vdW-DF3-opt2 predicts that the tetragonal Hf2Ti4In2C (101) surface (I4/mmm) (4.9 Å slab) (remark: doubtful: it includes the strain energy of another functional's geometry) has a γ_surf of 1.77 J/m2. MACE-MPA-0 (machine-learned potential) gives cubic Mn2CoZn (F-43m) a formation energy from the elements of 0.03 eV per atom. HSE06 gives Au substituting for Rh (next to 7 Mg, 6 Rh and 1 V) in Mg3VRh4 (R-3m) (1 in 16) a mean density of states in a window of roughly ±0.4 eV centred on E_F of 0.315 states/eV per atom. r²SCAN+D3(BJ) gives a free-standing 2D crystal of monoclinic HfSSe (C2/m) (3-layer) a cleavage energy E_cl of 0.35 J/m2. PBEsol predicts that F substituting for O (4-fold site) in KVS2O8 (R-3) (1 in 32) has a net μ_spin per cell of 9 Bohr magnetons and a highest spin magnetic moment among all atomic sites of 1.822 Bohr magnetons. r²SCAN predicts that Sb substituting for S (next to 5 Cd and 1 Sn) in Cd3SnS4 (P4/mmm) (1 in 16) has a ΔE_sub of 1.90 eV. HSE06 predicts that F substituting for O in Sr3MgO (Pm-3m) (1 in 8) has a mean density of states in a window of roughly ±0.4 eV centred on E_F of 0.523 states/eV per atom. HSEsol predicts that Nb replacing Ta (site 1 of 3) in trigonal Ta3Si5C8 (P3m1) (dopant: Nb, 11.1%) has a mean density of states in a window of roughly ±0.4 eV centred on E_F of 0.217 states/eV per atom. PBEsol gives C replacing O in tetragonal LaSnO (P4/nmm) (1-in-8 replacement) a mean density of states in a window of roughly ±0.4 eV centred on E_F of 0.392 states/eV per atom. HSE06 predicts that the (100) surface of Ca3Ag2 (P4/mbm) (8.0 Å film) (remark: doubtful: it includes the strain energy of another functional's geometry) has a γ_surf of 0.65 J/m2. r²SCAN predicts that the tetragonal TiNb2 (110) surface (I4/mmm) (11.5 Å slab) has a workfunction of 4.58 eV. r²SCAN predicts that a neutral Ir-on-Mn antisite in orthorhombic HfMnIr2 (Pmmm) (periodic cell with 32 atoms) has a mean radial displacement of the defect's first coordination shell (positive outward) of -0.010 Å and a largest displacement magnitude among host-lattice atoms of 0.122 Å. r²SCAN predicts that a neutral vanadium-on-Nb antisite in cubic TiNbV4 (F-43m) (periodic cell with 24 atoms) has a mean density of states in a window of roughly ±0.4 eV centred on E_F of 1.701 states/eV per atom. r²SCAN gives orthorhombic BaSr2Ga2Si2 (Immm) a formation energy from the elements of -0.57 eV per atom. r²SCAN predicts that the rhombohedral BaPb3 (0001) surface (R-3m) (5.7 Å slab) has a mean NN distance of 3.329 Å, a film thickness (nucleus to nucleus) of 3.310 Å and a minimum atomic pair distance r_min of 3.196 Å. HSE06 predicts that CaAl2Si2-type BaMg2As2 (P-3m1) has a mean atomic volume of 27.0 Å^3/atom.